First-principles data

formula & symmetry & method & enthalpy of formation [eV/atom] \\
\hline
Th$_3$As$_4$ & Pnma & r²SCAN+rVV10 & -1.4 \\